clean Co(0001), surface Co atom (bonded to H and 9 Co; 0.1 Å above the adsorbate-free surface's top heavy atom) beside intact adsorbed SiH(NMe2)3, at a coverage of 1.19/nm²
functional: r²SCAN+rVV10
remark: at best metastable, as a reacted form is lower
length of the Co–H bond: 1.68 angstrom
smallest bond length d(Co–Co): 2.46 angstrom
maximum Co–Co bond length: 2.50 angstrom